Calculated properties

Task: estimate the r2SCAN+rVV10 result for Y+P co-substituted Hf0.5Zr0.5O2 with the tetragonal P42/nmc structure (cation-site fractions: 3.12% Y, 3.12% P) (no applied stress, one SQS realization with cell contents Hf15Zr15YPO64).
Answer: effective coordination number of Y 7.8, average bond distance of Y to its bonded neighbors 2.307 Å, effective coordination number of Hf 6.5, average bond distance of Hf to its bonded neighbors 2.133 Å, effective coordination number of Zr 6.6 and average bond distance of Zr to its bonded neighbors 2.144 Å